First-principles data

crystal	symmetry	case	functional	result
Sc4PSe3	Cmmm	wavelength: 633, thickness: 10	PBEsol	yellowness (b*) -3; chroma 3; integrated solar absorptance A_sol of an optically flat surface 54 %; visible light transmission (VLT) at 10 nm film thickness 58 %; width of the photon-energy range with indefinite permittivity 0.00 eV; polarization contrast in reflectance at 633 nm 6 points
Sb2TeS2	R-3m	-	phonons at Γ and the response to a field (r2SCAN+rVV10)	effective polar phonon frequency in energy units 26 meV
Bi6VO12	R-3	-	r2SCAN	formation enthalpy -1.43 eV atom⁻¹
Y3Ru2Ga9	Immm	-	r2SCAN	highest Γ-point phonon frequency without LO–TO splitting 244 1/cm; lowest optical phonon frequency 81 1/cm; in-phase vibration frequency of Y and its periodic replicas 148.2 1/cm